We ran GGA-PBEsol on Ti2PbSrO6 in P4mm and found that its average high-frequency dielectric constant is 6.812 and its isotropically averaged refractive index n(λ → ∞) is 2.610. In experiments on Pb0.5Sr0.5TiO3 (alloy), the refractive index is 2.27 (film, at 532 nm).